Computed values

According to r2SCAN, KBeAs (Pnma, #62) has an area of the smallest cell lattice-matched to silicon (111) to within 2% of 205 Å² and an in-plane strain for the best simple epitaxial match to the silicon (111) substrate of 4.1 %.